{"formula": "tetragonal CuZr₂Hf", "sg": "P4/mmm", "case": "+0.8% biaxial strain in the (001) plane", "xc": "DFT (r2SCAN)", "a-axis lattice constant [Å]": 3.196, "c-axis lattice parameter [Å]": 7.877, "crystallographic density Dx [g/cm³]": 8.758, "mean nearest-neighbour distance [Å]": 2.930, "shortest bond length from Cu to its first coordination sphere [Å]": 2.858, "maximum distance from Cu to its first-shell neighbors [Å]": 3.196}
{"formula": "monoclinic InSe", "measured": "InSe (phase not stated): density = 5.55 g/cm³", "xc": "r2SCAN+D3(BJ)", "a-axis lattice constant [Å]": 11.73, "b [Å]": 4.104, "crystallographic density Dx [g/cm³]": 5.991, "mean nearest-neighbour distance [Å]": 2.677, "∠(a, c) of the conventional cell [degrees]": 110.3}
{"formula": "orthorhombic Mg₃SSe₂", "sg": "Immm", "case": "+1% biaxial strain in the (001) plane", "xc": "DFT (r2SCAN)", "a-axis lattice constant [Å]": 3.835, "b [Å]": 5.434, "c-axis lattice parameter [Å]": 11.35, "crystallographic density Dx [g/cm³]": 3.692, "mean nearest-neighbour distance [Å]": 2.663, "shortest bond length from Se to its first coordination sphere [Å]": 2.698}
{"formula": "L12 InPt₃", "sg": "Pm3̄m", "case": "+0.8% biaxial strain in the (111) plane", "measured": "unstrained InPt3 (L1_2, Pm-3m): a = 3.992 Å; unstrained InPt3 (yixunite, Pm-3m): density = 18.33 g/cm³", "xc": "DFT (r2SCAN)", "a-axis lattice constant [Å]": 4.025, "crystallographic density Dx [g/cm³]": 17.83, "mean nearest-neighbour distance [Å]": 2.831, "shortest bond length from In to its first coordination sphere [Å]": 2.831, "maximum distance from In to its first-shell neighbors [Å]": 2.861, "(111) out-of-plane strain [%]": -0.782}